{"formula": "AgSe3SrY", "sg": "C2/m", "case": "neutral Ar in an interstitial position (Ar_i), 36-atom cell, from the pure elements", "xc": "PET-MAD-S 1.6 (machine-learned potential)", "formation energy [eV]": 2.11}
{"formula": "MgO3Ti", "sg": "P-1", "case": "(100)-oriented surface, 20.1 Å film", "xc": "DFT-LDA", "electron affinity [eV]": 2.21}
{"formula": "Ga2NbV2", "case": "slab cut parallel to the (001) plane, about 10 Å thick ({110} on the underlying tetragonal axes)", "xc": "r2SCAN meta-GGA", "density of states within about 0.2 eV of the Fermi level [states/eV per atom]": 0.690, "spin polarisation near the Fermi level [%]": 12.05, "largest spin moment on one atom [μB]": 2.045}
{"formula": "Cu6LaNi6", "sg": "C2/m", "case": "neutral Ni vacancy (V_Ni) (10-fold site), 26-atom cell, from the pure elements", "xc": "SevenNet-l3i5 (machine-learned potential)", "formation energy [eV]": 1.26}
{"formula": "Cu2P", "sg": "Fm-3m", "case": "(111)-oriented surface, 12.5 Å film", "xc": "DFT (PBEsol)", "surface energy [J/m2]": 0.83}
{"formula": "stishovite (O2Si)", "case": "(100)-oriented surface, 8.4 Å film", "experiment": "O2Si (amorphous): electron affinity = 0.9 eV (300 K, approximate)", "xc": "DFT (PBEsol)", "electron affinity [eV]": 4.09}
{"formula": "GeSc2Se4", "sg": "R3m", "case": "neutral Li in an interstitial position (Li_i), 28-atom cell", "xc": "r²SCAN+rVV10", "largest shift of a host atom [Å]": 0.238}
{"formula": "S4SnY5", "sg": "I4/m", "case": "Se dopant on a S site (Se_S), 1 in 12", "xc": "HSE06 hybrid DFT", "density of states within about 0.4 eV of the Fermi level [states/eV per atom]": 0.337}
{"formula": "MnFe3Ni4", "sg": "P2/m", "case": "neutral Fe vacancy (next to 3 Fe, 1 Mn and 8 Ni), 32-atom cell, from the pure elements", "xc": "HSE06 hybrid DFT", "remark": "doubtful: it includes the strain energy of another functional's geometry", "formation energy [eV]": 1.33}
{"formula": "Hf2N3Sc", "sg": "P-3m1", "xc": "optB86b-vdW", "density of states within about 0.4 eV of the Fermi level [states/eV per atom]": 0.274}
{"formula": "GeS5Sc6", "sg": "C2/m", "case": "B dopant on a S site (B_S) (site 3 of 3), 1 in 20", "xc": "r2SCAN meta-GGA", "lattice constant a [Å]": 6.448, "lattice constant b [Å]": 11.15, "lattice constant c [Å]": 6.445, "mean distance from the doped site to its 6 nearest neighbours [Å]": 2.422, "change in volume per atom [%]": -0.397}
{"formula": "CoFe2Pt3", "sg": "P2/m", "xc": "r2SCAN meta-GGA", "shortest distance between two atoms [Å]": 2.659}
{"formula": "CeS4Sn", "sg": "P4/mmm", "xc": "HSE12s", "theoretical band gap [eV]": 0.00}
{"formula": "Ir3Zn7", "sg": "C2/m", "case": "(100)-oriented surface, 20.0 Å film", "xc": "r²SCAN+SOC", "work function [eV]": 4.82}
{"formula": "AlCo5", "sg": "P-62m", "case": "(10-10)-oriented surface, 7.4 Å film", "xc": "PBEsol+DMFT", "largest lasting moment of a d shell in the paramagnet [μB]": 1.124, "largest instantaneous moment of a d shell [μB]": 1.677, "mass enhancement of the quasiparticles": 2.740}
{"formula": "SrAuAs", "sg": "P63/mmc", "case": "neutral As vacancy, 24-atom cell", "xc": "DFT (PBEsol)", "remark": "doubtful: the moment doesn't fit the electron count, so bands are partly filled on this k-mesh", "net spin moment of the cell [μB]": 0.663, "largest spin moment on one atom [μB]": 0.029}
{"formula": "Ca4La", "sg": "R-3m", "xc": "HSE06 hybrid DFT", "theoretical band gap [eV]": 0.00}
{"formula": "Pb4S5Sn", "sg": "C2/m", "xc": "rVV10", "lattice constant a [Å]": 7.350, "lattice constant b [Å]": 4.244, "lattice constant c [Å]": 17.51}
{"formula": "Ta4Mo3", "sg": "R-3m", "case": "neutral Mo-on-Ta antisite (site 1 of 2), 28-atom cell", "xc": "r2SCAN meta-GGA", "largest shift of a host atom [Å]": 0.038}
{"formula": "CoO2Se2Sr2Zn", "sg": "Cm", "case": "neutral Co vacancy (V_Co), 32-atom cell", "xc": "DFT (PBEsol)", "remark": "doubtful", "net spin moment of the cell [μB]": 3}
{"formula": "MoNb2Ta3", "sg": "Cmmm", "xc": "r2SCAN meta-GGA", "volume [Å³/atom]": 17.6}
{"formula": "GeRu5Ti4", "sg": "P4/mmm", "case": "(101)-oriented surface, 9.0 Å film", "xc": "rev-vdW-DF2", "remark": "doubtful: it includes the strain energy of another functional's geometry", "surface energy [J/m2]": 3.00}
{"formula": "LuPb2", "sg": "I4/mmm", "xc": "PBEsol+D3(BJ)", "density of states within about 0.2 eV of the Fermi level [states/eV per atom]": 0.905, "mean Fermi velocity [10⁵ m/s]": 6.161}
{"formula": "Nb2Ni", "sg": "I4/mcm", "case": "(101)-oriented surface, 11.4 Å film", "xc": "HISS", "remark": "doubtful: it includes the strain energy of another functional's geometry", "surface energy [J/m2]": 2.82}